Simulation summary

a free-standing (001) film of 6 cation layers cut from polar orthorhombic (Pca21) ZrO2, polar axis c, 1×2 cell, with 2 × (OH⁻ added on the positive face and H⁺ added on the negative face), doped with 2 N for O and 1 O vacancy per 53 Å² cell, dopants in the outermost cation layer at the polarization's positive face
functional: r2SCAN+rVV10
remark: not checked against measurements; includes a lasting rearrangement of the host
mean number of cations bound to N: 4
mean N–ligand bond length: 2.170 Å
average Bader charge on the nitrogen atoms: -1.71 e
mean number of cations bound to NH2: 2
mean bond length of NH2: 2.28 Å
mean Bader charge of NH2: -0.62 e